We ran ωB97M-V/SMD//B3LYP-D4 on the first intermediate in the cleavage of the Al–As bond of the AlAs cluster model AlCl2(H2O)-AsH2 by H3PO4 in aqueous solution (3 further explicit waters, etchant at 1 mol/L, a path on which the metal first binds the new group; at this point: with the bond whole and no new group other than water on the metal) and found that its Al(central)–As(leaving) Wiberg index is 0.44, its IAO charge on the central Al atom is 1.10 e and its IAO charge on the leaving As is 0.28 e.
We ran HSE06-D3(BJ)//r²SCAN+rVV10 on the reaction OH* + NH3 → NH2* + H2O (surface group's replacement) on hydroxylated anatase-phase TiO2 (001), terminal OH site density 4.7 per nm² (1.28 nm² cell) (remark: not checked against measurements) and found that its adsorption energy before reaction (negative if bound) is -0.83 eV, its E(separated products) − E(separated reactants) is 0.74 eV, its reaction energy ΔE, separated reactants → adsorbed products (before desorption) is 0.32 eV and its E_des (product) is 0.41 eV.
We ran r2SCAN meta-GGA on a Si dangling bond (backed by two Si and one O) with added O near the interface of SiO2 on Si0.75Ge0.25(001) strained to Si (0.8 Å into the Si0.75Ge0.25 from interface 2) (remark: one site in one model; shallow levels aren't counted; a lower structure may be missing; the passivant also bonds to other atoms) and found that its most stable defect charge state with the Fermi energy at the valence-band maximum of Si0.75Ge0.25 is 0.00 e and its stable defect charge state at EF = EC of Si0.75Ge0.25 is -1 e.
When N2H4 adsorption on the pristine TiN(111) slab with Ti termination (coverage 1.08 per nm², intact) is calculated with rev-vdW-DF2 (remark: the same calculation in r2SCAN+rVV10 missed its lab check; at best metastable, as a reacted form is lower in r2SCAN+rVV10), the E_ads (negative for stable adsorption) is -1.78 eV.
We ran HSE06 on r²SCAN geometries on Cu interstitial at the P-core Lomer dislocation in gallium(III) phosphide [F-43m] (Burgers vector 1/2⟨110⟩, line along ⟨110⟩, glide plane (001), core structure: 5/7 ring, one defect per 15.4 Å of line) (remark: not checked against measurements; includes the potential of a charged line, which depends on the cell; the crystal between the cell's cores is strongly sheared) and found that its ε(+1/-1) − E_VBM,bulk at the core is 0.95 eV.
When the second intermediate state on the reaction path for Zr–O bond rupture by HF in water-solvated Zr(OH)F2-OZr(OH)3 (cluster model for ZrO2) (3 further explicit waters, etchant at 1 mol/L, a path on which the metal first binds the new group; at this point: with the bond whole and a new group other than water on the metal) is calculated with B3LYP-D4/C-PCM, the Zr–O distance to the leaving group is 2.165 angstrom.
We ran transition-state theory on r²SCAN+rVV10 with PBEsol's prefactor on a lone Mg adatom at a square-microfaceted A step on Rh(111) (remark: this method missed its lab check on barriers; the slab's magnetism may be an artefact; the prefactor is assumed, and may be tenfold off) and found that its push-out rate per path for descending the step at 25 °C is 0.00072 s⁻¹, its push-out rate per path for descending the step at 100 °C is 0.96 s⁻¹, its push-out rate per path for descending the step at 250 °C is 3500 s⁻¹ and its push-out rate per path for descending the step at 400 °C is 330000 s⁻¹.
When the band of the symmetric N-C stretch of CH3 bonded to N (mixed with the Si-O stretch of O bonded to two Hf and Si; the higher in wavenumber of 2 such; one mode per cell) at the reacting site after the step SiMe2(NMe2)2 → SiMe2(NMe2)* + NMe2* on clean (-111) surface of HfO2 in the monoclinic phase (1.3 nm² cell) is calculated with rev-vdW-DF2 (remark: such values missed their lab check in r2SCAN+rVV10; the product may have lower forms), the harmonic frequency is 955 cm-1.
We ran ωB97M-V/SMD//B3LYP-D4 on solution-phase oxidation of the Si-Si linkage of SiF3-Si(GeH3)3 (a molecular cluster representing SiGe) by HO2⁻ in water (3 further explicit waters, etchant at 1 mol/L, an alternative to the lowest path found, multistep oxidation) (remark: this method missed its lab check; rough, as a constrained structure stands in for a saddle) and found that its Gibbs energy of activation at 25 °C taken as the largest increase from the reactants or any preceding minimum is 60.8 kJ mol⁻¹.
We ran RPBE on r²SCAN geometries on vacancy-mediated vanadium diffusion in ruthenium monosilicide [Pm-3m] (on Si's site, paired with a vacancy of Si, rich limits set by the pure elements or spontaneous vacancies, ignoring other compounds) (remark: the same calculation in r2SCAN missed its lab check; the lone guest isn't fully relaxed; a moment differs between the k-meshes; diffusion in real samples may be far faster) and found that its activation energy of diffusion with equilibrium vacancies, Ru-rich is 3.42 eV and its activation energy of diffusion with equilibrium vacancies, Si-rich is 3.89 eV.
We ran harmonic transition-state theory on r²SCAN+rVV10//rev-vdW-DF2 on the reaction Sc(CH3C(O)CHC(CH2)O)* → Sc* + CH3C(O)CHC(CH2)O* on Sc/Si-terminated ScSi(010) (axes c < a < b) (remark: the same calculation in rev-vdW-DF2 missed its lab check on barriers; the saddle has no imaginary mode on a rigid slab) and found that its log₁₀ of the forward rate constant kf (s⁻¹) at 200 °C is -7.7, its log₁₀ of the forward rate constant kf (s⁻¹) at 300 °C is -4.0, its log₁₀ of the forward rate constant kf (s⁻¹) at 400 °C is -1.3 and its log10 of the reverse rate constant in s⁻¹ at 300 °C, per site at unit coverages is 9.0.
When the indium-hydrogen pair (In_Cd–H_i) in zinc-blende cadmium telluride [F-43m] (charge 0) is calculated with r2SCAN meta-GGA (remark: such values missed their lab check, which had only other elements), the initial-state Te 3d core-level shift (CLS) in binding energy vs. pristine bulk, mean over 3 atoms 2.9 Å from the defect centre is 0.13 eV, the initial-state Cd 3d core-level shift (CLS) in binding energy vs. pristine bulk, mean over 3 atoms 3.7 Å from the defect centre is -0.03 eV, the defect-induced change in the 3d binding energy of one tellurium atom 3.8 Å from the center of the defect (initial-state model, relative to the perfect crystal) is -0.25 eV, the initial-state Te 3d core-level shift (CLS) in binding energy vs. pristine bulk, mean over 3 atoms 4.4 Å from the defect centre is -0.01 eV, the initial-state Cd 3d core-level shift (CLS) in binding energy vs. pristine bulk, mean over 2 atoms 4.9 Å from the defect centre is 0.05 eV and the initial-state Cd 3d core-level shift (CLS) in binding energy vs. pristine bulk, mean over 3 atoms 5.6 Å from the defect centre is -0.08 eV.
We ran HSE06-D3(BJ)//r²SCAN+rVV10 on the etch step (*O)2SiF2 + HF(g) → (*O)SiF3 + *OH (HF breaking the Si-O back bond; once the site has reacted with 1 HF) on α-quartz SiO2(10-10) with 7.6 vicinal silanols per nm² (1.31 nm² cell) (remark: not checked against measurements) and found that its reactant adsorption energy (negative if bound) is -0.70 eV, its energy of the product state with respect to the non-interacting reactants is -0.22 eV and its E(product) − E(separated reactants) at the best site found is -0.48 eV.
When Y_i in amorphous ZrO2 (charge +3, Fermi level at mid-gap, mean over cells' lowest sites) is calculated with HSE06 on r²SCAN geometries (remark: not checked against measurements; a learned potential made the glass), the insertion energy relative to an isolated Y atom is -10.80 eV.
When an ordered monolayer of the carboxylic acid C13H26O2 (R-COOH → RCOO* + ½ H2, R = dodecyl) on pristine Nb(110) (4.34 molecules per nm², 1 per cell) is calculated with rev-vdW-DF2 (remark: a carboxylate has bent over, and binds through its carbon too), the n(gauche) for the tail bonds is 0 per cell, the average number of bonds to the surface is 9 per molecule, the average distance from the adsorbate's O to the surface Nb atoms it is bonded to is 2.31 angstrom and the average distance from the adsorbate's C to the surface Nb atoms it is bonded to is 2.50 angstrom.
We ran harmonic transition-state theory on optB88-vdW//rev-vdW-DF2 on the reaction Hf(N(CH3)2)4(NH3)* → Hf(N(CH3)2)4(NH2)* + H* on Hf/N-terminated HfN(100) (remark: the same calculation in rev-vdW-DF2 missed its lab check on barriers; further bonds break past the saddle) and found that its log₁₀ of the forward rate constant kf (s⁻¹) at 200 °C is -0.8, its log₁₀ of the forward rate constant kf (s⁻¹) at 300 °C is 1.6, its log₁₀ of the forward rate constant kf (s⁻¹) at 400 °C is 3.3 and its log10 of the reverse rate constant in s⁻¹ at 300 °C, per site at unit coverages is -17.4.
When an N atom (in C4H10N; bonded to 2 C, and to Ge of the surface) of the adsorbed product of the step SiH2(NEt2)2 → SiH2(NEt2)* + NEt2* on bare Ge(100), with buckled dimers (p(2×2)) (coverage 0.78 per nm²) is calculated with r²SCAN on r²SCAN+rVV10 geometries (remark: the product may have lower forms), the Bader charge on N in the ground state is -1.24 e, the Bader charge on core-ionised N, counting the hole's positive charge is -1.19 e and the Bader electrons gained by the adsorbate upon core-hole creation (overestimates the charge transfer) is 0.35.
We ran transition-state theory on RPBE with rev-vdW-DF2's prefactor on an adsorbed Ir monomer on the clean (001) surface of beta-Mo2N (remark: the same calculation in r2SCAN+rVV10 missed its lab check on barriers; the adatom is metastable, as it's lower once it enters or rearranges the surface) and found that its single-path hopping rate in the most favourable direction at 25 °C is 3.4e-13 s⁻¹, its single-path hopping rate in the most favourable direction at 100 °C is 2.8e-08 s⁻¹, its single-path hopping rate in the most favourable direction at 250 °C is 0.011 s⁻¹ and its single-path hopping rate in the most favourable direction at 400 °C is 14 s⁻¹.
When an O atom (neighbours Ga at 1.83 Å (which has 4 O), Zn at 2.03 Å (4 O), In at 2.10 Å (6 O)) in non-crystalline In–Ga–Zn oxide with [In]:[Ga]:[Zn] = 1:3:6 (defect-free, quenched sample 7) is calculated with HSE06 ΔSCF on r²SCAN geometries (remark: not checked against measurements; a learned potential made the glass), the ΔEB(O 1s) with respect to the pristine-film O average is -0.34 eV.
When a bilayer of WSSe (S-W-Se from the bottom) on WSSe (Se-W-S from the bottom) sliding from AbA BcB to AbA CaC stacking (at +2% biaxial strain, sites lettered from the bottom, anions in capitals) is calculated with r²SCAN+rVV10 (remark: not checked against measurements), the areal sliding energy barrier is 1.730 meV/Å², the τ_max for interlayer sliding is 460 MPa, the 2D elastic coefficient C11 for an individual layer is 125.6 N/m and the 2D elastic coefficient C12 for an individual layer is 26.7 N/m.
We ran ωB97X-D3(BJ) on the transition state for the gas-phase protolysis reaction W(OH)3Br2 + H2O → W(OH)4Br + HBr (doublet path, step 2 of 2) and found that its abs(ν_imag) is 302 cm-1, its Hirshfeld partial charge summed over the first reactant's atoms is -0.01 e and its sum of atomic spin populations over the first reactant is 0.97.
We ran PBEsol on r²SCAN geometries on substitutional iridium on the nickel site (IrNi) in nickel monosilicide [Pnma] (remark: not checked against measurements) and found that its heat of solution of iridium (references: bulk Ir and bulk Ni) is -0.29 eV.
When the gas-phase abstraction Mo((CH3)3CN)2(N(CH3)2)2 + CH3 → Mo(CH3C(CH2)(CH3)N)((CH3)3CN)(N(CH3)2)2 + CH4 is calculated with ωB97M-V//ωB97X-D3(BJ), the Eckart transmission coefficient for the highest-energy transition state at 100 °C is 14, the Eckart transmission coefficient for the highest-energy transition state at 200 °C is 4.5, the Eckart transmission coefficient for the highest-energy transition state at 300 °C is 2.7 and the Eckart transmission coefficient for the highest-energy transition state at 400 °C is 2.1.
When an O atom (bonded to 1 In and 2 Ga; 3.26 Å from the defect) at an O vacancy (charge +2; the missing O was bonded to 2 In, 1 Ga and 1 Zn; nearest metals In at 2.0 Å, Zn at 2.0 Å, In at 2.4 Å, Ga at 2.6 Å and Ga at 3.6 Å) in non-crystalline In–Ga–Zn oxide with [In]:[Ga]:[Zn] = 2:3:1 is calculated with HSE06 on r²SCAN geometries (remark: such values missed their lab check; a learned potential made the glass; the sign means little, as η is near 1), the ¹⁷O C_Q is 3.16 MHz.
We ran HSE06 hybrid DFT on V_O with added H near the a-HfO2/a-Al2O3 interface (0.9 Å into the amorphous HfO2 from interface 1) (remark: one site in one model; the defect moves or rebonds away from this site; a lower structure may be missing; the passivant doesn't stay bonded at the defect; includes a wider rearrangement of the stack; not checked against measurements) and found that its H binding energy at fixed charge state q = +2 (free-atom reference, positive = bound) is 0.36 eV, its energy gain on capture of a free H atom (positive if bound), Fermi level at the a-HfO2 valence band maximum is 5.32 eV and its binding energy with respect to atomic H (positive = exothermic binding) at EF = EV + Eg/2 of amorphous HfO2 is 2.54 eV.
When rhodium aluminide [Pm-3m] (in tension along [110], other stresses relaxed) is calculated with RPBE (remark: past the first instability in r2SCAN), the true axial stress σt under 25% tensile strain is 28.3 GPa, the true axial stress σt under 27.5% tensile strain is 27.9 GPa and the true axial stress σt under 30% tensile strain is 27.2 GPa.
When Ag_Mo in a-Mo2C (mean over sites) is calculated with r2SCAN meta-GGA (remark: not checked against measurements; a learned potential made the glass; only 2 sites gave a value; sites were chosen for an easy hop of the host's atom), the jump barrier into an adjacent molybdenum vacancy is 0.18 eV and the vacancy-hop activation energy relative to Mo self-diffusion (migration barrier difference minus binding energy) is -1.03 eV.
When the gas-phase protolysis TiCpCl3 + HCOOH → Ti(HCOO)Cl3 + CpH is calculated with ωB97M-V//ωB97X-D3(BJ) (remark: this method missed its lab check on transition metals' reaction enthalpies), the ΔH_rxn at 298 K is 52.1 kJ mol⁻¹, the reaction Gibbs energy ΔrG at 100 °C and 1 bar is 51.4 kJ mol⁻¹, the reaction Gibbs energy ΔrG at 200 °C and 1 bar is 51.4 kJ mol⁻¹, the reaction Gibbs energy ΔrG at 300 °C and 1 bar is 51.5 kJ mol⁻¹ and the reaction Gibbs energy ΔrG at 400 °C and 1 bar is 51.5 kJ mol⁻¹.
When the intermediate in the aqueous oxidation of the Si-Si bond of SiH(SiH3)(OH)-SiH3 (a cluster model of silicon) by H2O2 with HCl (3 further explicit waters, etchant at 1 mol/L, its parts already together, multistep oxidation; at this point: adduct) is calculated with B3LYP-D4/C-PCM, the d(Si–Si) for the bond to the leaving group is 2.343 angstrom.
We ran r2SCAN meta-GGA on the germanium-nitrogen pair (GeLa–NO) in hexagonal lanthana [P-3m1] (in its lowest form at each charge) (remark: not checked against measurements) and found that its (0/2+) defect level above the top of the valence band is 1.27 eV, its dε(+2/0)/dP, referenced to the VBM is -6 meV/GPa and its pressure coefficient of EC − ε(+2/0) is 7 meV/GPa.
When an As vacancy near the interface of pseudomorphic In0.5Ga0.5P on GaAs(001) (7.7 Å into the GaAs from interface 1, at a site bonded to 4 Ga) is calculated with r2SCAN meta-GGA (remark: one site in one model; one charge is only metastable; the same calculation in HSE06 missed its lab check), the trap energy ET − EV for the +3/+2 transition, with respect to the GaAs valence band is -0.16 eV, the trap energy ET − EV for the +3/+1 transition, with respect to the GaAs valence band is -0.29 eV and the trap energy ET − EV for the +2/+1 transition, with respect to the GaAs valence band is -0.41 eV.
When an O atom (neighbours Zn at 2.05 Å (which has 5 O), In at 2.18 Å (5 O), In at 2.25 Å (6 O), In at 2.31 Å (5 O); 3.13 Å from the defect) at an O vacancy with one H 2.0 Å away (charge 0; as H on metal; the missing O was bonded to 2 In and 2 Zn; the metals nearest to the vacant site are Zn at 1.9 Å, In at 2.0 Å, In at 2.2 Å, Zn at 3.0 Å and Zn at 3.3 Å) in amorphous InZnO_x (In/Zn = 1/2) is calculated with HSE06 on r²SCAN geometries (remark: a learned potential made the glass; it may ionize in a larger cell; this form is never the stable one in HSE06), the s-orbital spin population in the atom's PAW sphere is 0.005 electrons and the p-projected spin density integrated over the atomic PAW sphere is 0.040 electrons.